Computed values

adsorbed tungsten cluster of 3 atoms on single-layer MoTe2, lowest-energy geometry found, no chemical reaction with the support | r2SCAN+rVV10 (remark: this method missed its lab check; an atom lies within the surface; includes the cost of raising sunken adatoms to the surface; rests on an intact structure that is metastable against reacting with the surface; the flat form isn't level) | −E_form per atom of the adsorbed cluster, relative to isolated adatoms (positive = stable): -1.23 eV | energy cost of splitting off one atom as an isolated adatom: 0.48 eV
tungsten (W), Co-vacancy complex (Co(W)–V(W)), most stable configuration on the diffusion path | GGA-PBEsol (remark: this method missed its lab check) | V_rel: -9.6 Å^3
aluminum nitride (AlN), aluminum–nitrogen divacancy (V(Al)–V(N)), charge +1, spin 1/2, about C1 symmetry, nucleus: N with 3 Al at 1.79 to 1.82 Å, 3.4 Å from the atom with the most spin | DD-PBE0 on HSE06 geometries (remark: the sign means little, as η is near 1) | ¹⁴N nuclear quadrupole coupling constant: -0.28 MHz
dissociative ionization of gaseous RhH2F into RhHF + H⁺ + 2 e⁻ by electron impact | B2GP-PLYP-D3(BJ)//ωB97X-D3(BJ) (remark: not checked against measurements; a species has a lower, rearranged form) | thermodynamic threshold (T = 0 K): 16.29 eV
OH-terminated amorphous Al2O3 (7.2 OH nm⁻²), C atom (bonded to 2 H, O and C) of intact adsorbed BuOH, surface coverage 0.90 nm⁻² | HSE06 ΔSCF on r2SCAN+rVV10 geometries (remark: not checked against measurements; one small patch, and a learned potential made the glass; the surface is metastable, as it has a lower form) | core-level C 1s binding-energy shift (relative to C bonded to 2 H, O and C in gaseous BuOH): 0.36 eV
aqueous conversion of [MoO2(C6H5O)(OH)(H2O)2] (distorted octahedral, singlet, ligand bound by 1 phenolic O) to [MoO2(C6H5O)(OH)] (tetrahedral, singlet, ligand bound by 1 phenolic O), balanced by liquid water; ligand, in any protonation state: phenolate | ωB97M-V/SMD//B3LYP-D4 with no outer waters (remark: not checked against measurements) | change in standard Gibbs free energy at 25 °C: -5.8 kJ mol⁻¹
pyridine adsorbed on Ge(100)-(2×1), with one OH and one H on each dimer, and every OH on the same side of the row, adsorbed without dissociation, 0.78/nm² | ωB97M-V//r2SCAN+rVV10 (remark: not checked against measurements) | adsorption energy E_ads (negative = exothermic): -0.64 eV
clean Au(111), ordered monolayer of the thiol C11H25NS (R-SH → RS* + ½ H2, R = 11-aminoundecyl), 5.49 molecules/nm², 2 per cell | optB88-vdW on rev-vdW-DF2 geometries (remark: not checked against measurements; without the metal adatoms that real thiolates bind; without the herringbone reconstruction) | grafting energy per molecule from the vapour onto the ungrafted surface (favourable when negative): -1.79 eV
clean Mo(110), reaction HfCp(OMe)3 → Hf(OMe)3* + C5H5* (HfCp(OMe)3 = (cyclopentadienyl)trimethoxohafnium), 1.12 nm² of surface per supercell | RPBE//r2SCAN+rVV10 (remark: not checked against measurements) | E(adsorbed products) − E(separated reactants): -0.76 eV
amorphous indium gallium zinc oxide with an atomic ratio of In:Ga:Zn = 4:2:3, Zn atom (bonded to 4 O at 1.91 to 2.12 Å), no defects, quench #5 | HSE06 on r2SCAN geometries (remark: such values missed their lab check; a learned potential made the glass) | nuclear quadrupole coupling constant C_Q of ⁶⁷Zn: 28.5 MHz
reactant adduct in the vapor-phase protolysis step AlH(CH3)2 + CH3OH → Al(CH3O)(CH3)2 + H2, total electron spin 0 | ωB97M-V//ωB97X-D3(BJ) (remark: not checked against measurements) | enthalpy relative to the separated reactants at 298 K: -83.2 kJ mol⁻¹
gas-phase dissociative ionization e⁻ + AlMe2(NMe2) → AlMe(NMe2)⁺ + CH3 + 2 e⁻ | CCSD(T)//ωB97X-D3(BJ) (remark: not checked against measurements) | thermodynamic threshold (T = 0 K): 9.83 eV
low-density a-InGaZnO4 (ρ = 5.53 g/cm³), O atom (bonded to 2 In and 1 Ga; to 2 In and 2 Ga without the defect; 3.04 Å from the defect) at interstitial H (charge -1; as H on metal; nearest metals In at 1.9 Å, In at 2.3 Å, Ga at 3.2 Å, In at 3.2 Å and In at 3.3 Å) | LAK on r2SCAN geometries (remark: such values missed their lab check; a learned potential made the glass; usually not the lowest form at this charge) | NQCC C_Q for ¹⁷O: 3.95 MHz
Bi at the Σ11 (113)[1-10] symmetric tilt grain boundary in fcc Cu, one solute atom per 0.85 nm² | r²SCAN (remark: this method missed its lab check) | lowest segregation energy, referenced to a substitutional site in bulk Cu (negative values favour segregation): -0.59 eV
α-cristobalite SiO2(101) with 4.9 single Si-OH groups per nm², reaction Ga-O-H* + HfCl4 → Ga-O-HfCl3* + HCl (next cycle's ligand exchange; following O-H* + GaMe3 → O-GaMe2* + CH4 and then O-GaMe2* + H2O → O-GaMe(OH)* + CH4 and then O-GaMe(OH)* + H2O → O-Ga(OH)2* + CH4; the grafted Ga is bonded to one O and one OH of the surface), slab model with a 1.63 nm² lateral cell | r2SCAN+rVV10 (remark: this method missed its lab check on barriers) | Ea from the adsorbed state: 1.05 eV | ETS relative to separated reactants: -0.73 eV | barrier for the back reaction of the adsorbed products: 0.01 eV | overall reaction barrier, maximum energy rise from any state to a subsequent state, including product desorption: 1.37 eV
wurtzite Zn0.67Mg0.33O with Se on 2.08% of the anion sites, stress-free, one quasi-random Zn32Mg16O47Se cell, single domain | r2SCAN+rVV10 (remark: not checked against measurements) | C11: 203 GPa | C12: 121 GPa | C13: 107 GPa | C33: 191 GPa | C44: 42 GPa
amorphous Ta2O5 surface with an OH density of 4.7 nm⁻², reaction O-H* + Ru(tmm)(CO)3 → O-Ru(CO)3(tmm·H)* (Ru(tmm)(CO)3 = tricarbonyl(trimethylenemethane)ruthenium) at a full inhibitor layer of bis(dimethylamino)dimethylsilane (bound by SiMe2(NMe2)2 + H* → SiC4H12N* + C2H7N; 3.1 per nm²), less one molecule per cell,, lateral cell area 1.27 nm², under 10 Pa of gas | transition-state theory on r2SCAN+rVV10 (remark: not checked against measurements; from a constrained structure, not a true saddle; one patch of a glass that a learned potential made; the product can fall back, so it assumes a further step that takes 1 s; the slab has a lower form; with estimated vibrations) | log10(r_net / s⁻¹) per site at 150 °C, competing reactions neglected: -10.6 | log10(r_net / s⁻¹) per site at 250 °C, competing reactions neglected: -11.3 | log10(r_net / s⁻¹) per site at 350 °C, competing reactions neglected: -11.8
silicon (Si), Al-Co pair (Al(Si)–Co(i)), 0 charge state, spin-1, near-C_3v symmetry | DD-PBE0 on HSE06 geometries | integrated spin density summed over all Al sites: 0.07 electrons | integrated spin density summed over all Co sites: 1.58 electrons | integrated spin density summed over all Si sites: 0.35 electrons
reaction HI* → H* + I* on Si-terminated HfSi(210) (axes b < c < a) | rev-vdW-DF2 (remark: the saddle is mainly another motion than the bond's breaking) | transition-state I–H bond length for the bond being broken: 1.68 Å | magnitude of the TS imaginary frequency with the slab atoms held fixed: 407 cm⁻¹ | net Bader charge of the adsorbate at the transition state: -0.04 e | ZPE correction to the forward barrier: -0.04 eV
rutile TiO2 with 5 Ge for Ti in 8 formula units, one quasi-random cell, stress-free, space group Immm, the ideal rutile cell's axes a ≤ b | GGA-PBEsol (remark: the same calculation in PBEsol on the r2SCAN+rVV10 structure missed its lab check) | aa component of the electronic dielectric tensor: 5.36 | high-frequency dielectric constant along b: 5.36 | ε^∞_cc: 6.16
gas-phase dissociation AsH(iPr) → AsH + iPr | B2GP-PLYP-D3(BJ)//ωB97X-D3(BJ) (remark: not checked against measurements) | ΔE_diss(0 K): 2.26 eV
entrance-channel complex for CH3CH2SH(g) + Si(O)(OSiH3)2(g) → Si(OH)(OSiH3)2(SCH2CH3)(g), singlet; second reactant: a molecular model of a silanone, which is an Si=O; surface modeled: silica | ωB97X-D3(BJ) | H–S separation for the bond that undergoes scission in the reaction: 1.34 Å | hydrogen-sulfur bond order from Mayer analysis for the bond that the reaction breaks: 0.94 | H–O distance (bond formed in the reaction): 3.30 Å | hydrogen-oxygen bond order from Mayer analysis for the bond that the reaction forms: 0.00 | Si–S distance (bond formed in the reaction): 2.35 Å | silicon-sulfur bond order from Mayer analysis for the bond that the reaction forms: 0.59
aqueous-phase reaction of W(O)2(OH)(OW(O)2(OH)) with H2O to give two molecules of W(O)2(OH)2, un-ionized molecules at 1 M in pure water, without explicit solvation | r2SCAN-D4/SMD//B3LYP-D4 (remark: checked against only a few measurements) | ΔG_rxn at 25 °C: 1.2 kJ mol⁻¹
Tm-doped polar orthorhombic HfO2 (Pca2₁) with Tm on 12.5% of cation sites and charge-compensating vacancies on 3.12% of O sites, σ = 0, single SQS configuration, Hf28Tm4O62 | GGA-PBEsol (remark: not checked against measurements) | Hill average of the bulk modulus, KH: 206 GPa | shear modulus (Voigt–Reuss–Hill average): 88 GPa